First-principles data

- Co7Cu3 (Amm2), +2% uniaxial strain along [010], other dimensions held: MEAM (force field) energy relative to the unstrained cell 4.111 meV/atom, uniaxial stress, positive in tension 5.602 GPa
- scandium mononitride (ScN) (P6_3/mmc), +1.5% biaxial strain in the (0001) plane: PET-OMat-S (machine-learned potential) energy relative to the unstrained cell 5.911 meV/atom, mean in-plane stress, positive in tension 4.542 GPa
- Sn2NBr, 2D sheet, -0.8% uniaxial strain in its plane, at right angles to a shortest lattice vector: PBE energy relative to the unstrained cell 0.220 meV/atom, uniaxial stress, positive in tension -0.284 N/m
- alpha-copper indium diselenide, +1% biaxial strain in the (001) plane: SevenNet-l3i5 (machine-learned potential) energy relative to the unstrained cell 0.874 meV/atom, mean in-plane stress, positive in tension 0.547 GPa
- AlBN2 (P3m1), -3% biaxial strain in the (0001) plane: PBE energy relative to the unstrained cell 29.12 meV/atom, mean in-plane stress, positive in tension -19.55 GPa
- CsScCl4 (P4_2/nmc), +2% biaxial strain in the (001) plane, other dimensions held: PET-MAD-S 1.6 (machine-learned potential) energy relative to the unstrained cell 1.662 meV/atom, mean in-plane stress, positive in tension 0.318 GPa
- hcp elemental silver, -1% biaxial strain in the (0001) plane: EAM (force field) energy relative to the unstrained cell 2.190 meV/atom, mean in-plane stress, positive in tension -2.105 GPa
- MgCdZn2O4 (P3m1), +1.5% biaxial strain in the (0001) plane: MACE-MPA-0 (machine-learned potential) energy relative to the unstrained cell 2.992 meV/atom, mean in-plane stress, positive in tension 2.329 GPa
- BST50 (BaSrTi2O6) (P4/mmm), -1.5% biaxial strain in the (001) plane: PBE energy relative to the unstrained cell 6.391 meV/atom, mean in-plane stress, positive in tension -5.304 GPa
- RuPdNi2Ge4 (Pm), -2.25% biaxial strain in the (001) plane, other dimensions held: PET-OMat-S (machine-learned potential) energy relative to the unstrained cell 15.94 meV/atom, mean in-plane stress, positive in tension -8.119 GPa
- tausonite (STO), +2.25% shear strain between [110] and [001]: CHGNet 0.3.0 (machine-learned potential) energy relative to the unstrained cell 1.665 meV/atom, shear stress 1.934 GPa
- ZrTiGeSi3 (C2), +2% biaxial strain in the (001) plane, other dimensions held: SevenNet-0 (machine-learned potential) energy relative to the unstrained cell 10.75 meV/atom, mean in-plane stress, positive in tension 5.101 GPa
- In2PAs (P3m1), +2% biaxial strain in the (0001) plane: LDA energy relative to the unstrained cell 8.044 meV/atom, mean in-plane stress, positive in tension 2.429 GPa
- B1 lithium chloride, +2% biaxial strain in the (001) plane, other dimensions held: r2SCAN energy relative to the unstrained cell 2.757 meV/atom, mean in-plane stress, positive in tension 1.556 GPa
- GeSi7 (Cm), +3.6% biaxial strain in the (001) plane, other dimensions held: PBEsol energy relative to the unstrained cell 33.54 meV/atom, mean in-plane stress, positive in tension 6.778 GPa
- α-molybdenum disilicide, -1.2% uniaxial strain along [001]: PET-MAD-S 1.6 (machine-learned potential) energy relative to the unstrained cell 3.144 meV/atom, uniaxial stress, positive in tension -6.473 GPa